pilsenite (Bi4Te3) (R-3m, no. 166), titanium on the bismuth site (3-fold site), 1 out of 16 by MACE-MPA-0 (machine-learned potential) → energy of substitution 0.96 eV
SrCa5Mg4 (P4/mmm), Hf substituting for Ca (site 2 of 3), 1 in 20 by PBEsol → energy of substitution 1.79 eV
C2 N2 Nb1 Zr3 (R-3m, no. 166), molybdenum on the niobium site, 1 out of 4 by r2SCAN+SOC (remark: doubtful: it includes the strain energy of another functional's geometry) → energy of substitution 1.48 eV
Ag1 Cu2 Ni1 (P4/mmm, no. 123), aluminum on the nickel site, 1 out of 8 by PBEsol → energy of substitution -1.32 eV
Co1 Fe5 (P4/mmm, no. 123), copper on the cobalt site, 1 out of 4 by mBEEF (remark: doubtful: it includes the strain energy of another functional's geometry) → energy of substitution 1.06 eV
Ga5 Hf1 Mn2 (C2/m, no. 12), tantalum on the hafnium site, 1 out of 4 by HSE06 (remark: doubtful: it includes the strain energy of another functional's geometry) → energy of substitution 1.18 eV
Au1 In2 Sc3 (P4/mmm, no. 123), tin on the indium site, 1 out of 8 by HSE06 (remark: doubtful: it includes the strain energy of another functional's geometry) → energy of substitution -0.18 eV
Au1 B1 Ni3 Y1 (P-31m, no. 162), gallium on the boron site, 1 out of 6 by optB88-vdW (remark: doubtful: it includes the strain energy of another functional's geometry) → energy of substitution 1.72 eV
O12 U1 Y6 (R-3, no. 148), sulfur on the oxygen site (4-fold site), 1 out of 24 by PBEsol → energy of substitution 4.15 eV
Nb2 Pd1 (P4/nmm, no. 129), lithium on the palladium site, 1 out of 8 by PET-OMAD-S (machine-learned potential) → energy of substitution 0.87 eV
As3 S2 Sb1 Sc6 (P-1, no. 2), gallium on the scandium site (next to 3 As, 2 S and 1 Sb), 1 out of 18 by HSE06 → energy of substitution 3.05 eV
Sb1 Se2 Tl1 (P1, no. 1), arsenic on the selenium site (site 1 of 8), 1 out of 16 by HSE06 (remark: doubtful: it includes the strain energy of another functional's geometry) → energy of substitution 1.51 eV
B2 ruthenium monosilicide, indium on the silicon site, 1 out of 16 by r2SCAN+SOC → energy of substitution 1.81 eV
O6 Pb1 Sr2 Ti1 (P21/c, no. 14), nitrogen on the oxygen site (site 2 of 3), 1 out of 24 by PBEsol → energy of substitution 5.06 eV
Al1 Ru3 Sn1 Y1 (P-6m2, no. 187), cadmium on the aluminum site, 1 out of 6 by HSE06 (remark: doubtful: it includes the strain energy of another functional's geometry) → energy of substitution 2.43 eV
Ga1 Rh1 V2 (I4/mmm, no. 139), zinc on the gallium site, 1 out of 8 by r2SCAN+SOC → energy of substitution 0.77 eV